C9H12N2O (space group P21) was studied in r2SCAN+rVV10 shifted to the HSE06 gap, where its direct absorption onset at α = 1 μm⁻¹ equals 3.81 eV, its calculated onset–gap separation (E_onset − E_gap) equals 0.01 eV, its direct absorption onset at α = 10 μm⁻¹ equals 3.85 eV, its direct optical absorption coefficient α at λ = 589 nm equals 0.00 per μm and its ideal solar conversion efficiency of a 0.5 micron thick PV cell without phonon-assisted absorption equals 0.2 %.

ZrNi4In (space group F-43m) was studied in r2SCAN, where its imaginary dielectric function ε_2 (interband only) at 3 eV equals 15 and its imaginary dielectric function ε_2 (interband only) at 5 eV equals 8.8.